TiMoSe2Te2 (P3m1) / rSCAN / calculated VBM–CBM gap 0.00 eV